DFT results

## pseudobrookite magnesium dititanate, indium dopant on a titanium site (InTi), on 1 of 12 sublattice sites
PET-OMat-S+D3(BJ) (machine-learned potential) results
substitution energy: 5.88 eV

## Ge₂BiInTe₅ (P3m1), silicon dopant on an indium site (SiIn), on 1 of 4 sublattice sites
rVV10 results
substitution energy: 0.80 eV

## zinc blende mercury selenide (F-43m), sulfur dopant on a selenium site (SSe), on 1 of 27 sublattice sites
r2SCAN+SOC results
remark: doubtful: it includes the strain energy of another functional's geometry
substitution energy: 0.09 eV

## NaY2AgSe4 (P2/m), Mg substituting for Ag, 1 in 4
PET-OMat-S (machine-learned potential) results
substitution energy: -1.44 eV

## Hf3MoC4 (P-1), Si substituting for C (next to 5 Hf and 1 Mo), 1 in 16
DFT (r2SCAN) results
remark: doubtful
substitution energy: 3.46 eV

## L12 Pt₃Ti (Pm-3m), iridium dopant on a platinum site (IrPt), on 1 of 24 sublattice sites
hybrid DFT (HSE06) results
substitution energy: 0.08 eV

## ordered SnS₁.₆Se₀.₄ (P-3m1), chlorine dopant on a sulfur site (ClS) (site 3 of 4), on 1 of 24 sublattice sites
DFT (LDA) results
remark: doubtful: it includes the strain energy of another functional's geometry
substitution energy: -0.34 eV

## Bi₂AgO₃F (P2₁/m), calcium dopant on a silver site (CaAg), on 1 of 4 sublattice sites
DFT-PBEsol results
substitution energy: -3.93 eV

## NbS₂Br₂, iodine dopant on a bromine site (IBr) in a sheet, on 1 of 12 sublattice sites
WC results
remark: doubtful: it includes the strain energy of another functional's geometry
substitution energy: 0.46 eV

## Sr2IrPt3Al4 (C222), Zn substituting for Pt (4-fold site), 1 in 9
MACE-MPA-0 (machine-learned potential) results
substitution energy: 1.86 eV

## RuB2 (Pmmn), Lu substituting for Ru, 1 in 8
hybrid DFT (HSE06) results
substitution energy: 2.79 eV

## Zn5SSe2Te2 (I-4m2), Au substituting for Zn (next to 4 Te), 1 in 15
hybrid DFT (HSE06) results
remark: doubtful: it includes the strain energy of another functional's geometry
substitution energy: 1.78 eV

## MoO3-II (P21/m), P substituting for Mo, 1 in 8
DFT (r2SCAN) results
remark: doubtful: it includes the strain energy of another functional's geometry
substitution energy: 2.98 eV

## AlB₃N₄ (P-43m), gallium dopant on a boron site (GaB), on 1 of 12 sublattice sites
hybrid DFT (HSE06) results
remark: doubtful: it includes the strain energy of another functional's geometry
substitution energy: 1.82 eV

## V₂Si₂O₇ (Fd-3m), chlorine dopant on an oxygen site (Cl_O) (next to 2 Si), on 1 of 28 sublattice sites
hybrid DFT (HSE06) results
remark: doubtful: it includes the strain energy of another functional's geometry
substitution energy: 6.02 eV

## AuBa₂ (I4₁/amd), nickel dopant on a gold site (NiAu), on 1 of 8 sublattice sites
DFT-PBEsol results
substitution energy: 1.60 eV